## BSe (space group R-3m)
DD-RSH-CAM with spin-orbit coupling results
theoretical bandgap: 2.95 eV